First-principles data

r²SCAN + harmonic transition-state theory run on an N dangling bond (backed by two Si) near the interface of Si3N4 on Si(001), 0.4 Å into the Si from interface 1, total charge 0, reaction: N• + H2 → N-H + H (remark: one path at one site in one model; the released atom ends up bonded, not free; the reactants have a lower arrangement; only H's modes are counted; no tunnelling; not checked against measurements) finished: hydrogen/deuterium rate ratio of the forward reaction at 125 °C = 2.1, hydrogen/deuterium rate ratio of the forward reaction at 400 °C = 1.9